First-principles data

Task: estimate the r2SCAN meta-GGA result for La6Cu2SiGeSe14 in P3 (-3.6% uniaxial strain along [1-100], other dimensions held) (remark: without LO-TO splitting).
Answer: highest-frequency Γ mode without LO–TO splitting 439 cm-1

Q: What does PET-MAD-S 1.6+D3(BJ) (machine-learned potential) give for AgBiW2O8 in P-1?
A: The volume per atom is 13.3 A^3/atom.

Task: estimate the DFT (PBEsol) result for WVSiGe in Pmm2 (remark: without LO-TO splitting).
Answer: highest-frequency Γ mode without LO–TO splitting 403 cm-1

Q: What does MACE-MPA-0 (machine-learned potential) give for Ru2Ga3 in I4/mmm (uniaxially strained by +1.5% along [100], zero transverse strain)?
A: The strain energy per atom is 2.570 meV atom⁻¹ and the uniaxial stress (tension positive) is 3.768 GPa.